Computed values

the anatase polymorph of TiO2 with 1 Be and 2 Sb incorporated substitutionally at Ti sites for every 8 formula units (lowest arrangement found, stress-free, space group P1, the ideal anatase cell's axes a ≤ b) was studied in DFT (LDA) (remark: the same calculation in r2SCAN+rVV10 missed its lab check), where its ω_soft (E ∥ a) equals 289 cm^-1, its polar soft-mode frequency ωSM along b equals 131 cm^-1, its wavenumber of the soft transverse optical phonon polarised along c equals 324 cm^-1, its relative contribution of the soft mode to the lattice dielectric constant along a equals 0.16, its fraction of the b-axis ionic permittivity due to the soft mode equals 0.27 and its proportion of the ionic dielectric response along c arising from the soft phonon equals 0.19.